Formula & Space group & Functional & Plasma frequency [eV] & Rms Fermi velocity [×10⁵ m/s] & Resistivity times mean free path [×10⁻¹⁶ Ω m²] & Lowest plasma frequency [eV] & Highest plasma frequency [eV] & Resistivity times mean free path along best axis [×10⁻¹⁶ Ω m²] \\
\hline
Ta$_5$Pd$_2$ & I4/mmm, no. 139 & r2SCAN & 5.04 & 4.63 & 9.28 & 2.98 & 5.80 & 6.96 \\